DFT results

Crystal  Space group  System  Theory  Remark  Transition level above the bulk valence band (+1/-1, in the bulk) [eV]  Transition level above the bulk valence band (-1/-2, in the bulk) [eV]  Transition level above the bulk valence band (-2/-3, in the bulk) [eV]
GaAs  #216  gallium vacancy in the core of the 90° Ga-core Shockley partial, Burgers vector 1/6⟨112⟩, line along ⟨110⟩, glide plane (111), core structure: glide set, with the double-period reconstruction, one defect per 16.0 Å of line  r²SCAN  not checked against measurements  0.19  0.30  0.53